DFT results

Crystal & Symmetry & Case & Theory & Isotropic ¹⁷O hyperfine coupling a [MHz] & Axial ¹⁷O hyperfine coupling b (A∥ = a + 2b) [MHz] & Quadrupole coupling eQVzz/h of ¹⁷O [MHz] & Net spin on the atom (in its Voronoi cell) [electrons] \\
\hline
monoclinic HfO2 & - & C_O-Mg_Hf complex, charge +1, spin 1/2, on the O site with 3 Hf at a mean 2.08 Å, about C1 symmetry, nucleus: O with 3 Hf at 2.08 to 2.23 Å and 1 Mg at 2.10 Å, 3.12 Å from the atom with the most spin & DD-PBE0 on HSE06 geometries & -13.7 & -3.31 & 1.46 & 0.024 \\
theta-Al2O3 & C2/m, no. 12 & Hf_Al-H_i complex, charge -1, spin 1/2, on the Al site with 6 O at a mean 1.93 Å, about Cs symmetry, nucleus: O with 2 Al at 1.75 Å and 1 Hf at 2.16 Å, 2.16 Å from the atom with the most spin & DD-PBE0 on HSE06 geometries & -22.8 & -2.53 & 3.55 & 0.026 \\
monoclinic ZrO2 & - & point defect Mn_Zr, charge 0, spin 3/2, about C1 symmetry, nucleus: O with 1 Mn at 1.85 Å and 2 Zr at 2.10 Å, 1.85 Å from the atom with the most spin & DD-PBE0 on HSE06 geometries & 0.37 & 5.72 & -5.25 & -0.035 \\